Computed values

rutile SnO2 (space group P4_2/mnm), v_{Sn} defect, charge -3, spin 1/2, about C1 symmetry, nucleus: Sn with 6 O at 2.06 to 2.07 Å, 3.56 Å from the atom with the most spin by HSE06 hybrid DFT (remark: the isotropic part lacks core polarization) -> principal ¹¹⁹Sn hyperfine coupling constant of smallest magnitude 21.8 MHz, intermediate-magnitude principal value of the ¹¹⁹Sn hyperfine tensor 23.7 MHz, principal ¹¹⁹Sn hyperfine coupling constant of largest magnitude 25.0 MHz
alpha-quartz SiO2 (space group P3221), C on O's site next to Sn on Si's site, charge +1, spin 1/2, about C1 symmetry, nucleus: Sn with 2 O at 1.97 to 2.30 Å, part of the defect, 3.03 Å from the atom with the most spin by HSE06 hybrid DFT (remark: this charge is never the stable one; the isotropic part lacks core polarization) -> principal ¹¹⁹Sn hyperfine coupling constant of smallest magnitude -40.2 MHz, intermediate-magnitude principal value of the ¹¹⁹Sn hyperfine tensor -48.0 MHz, principal ¹¹⁹Sn hyperfine coupling constant of largest magnitude -158 MHz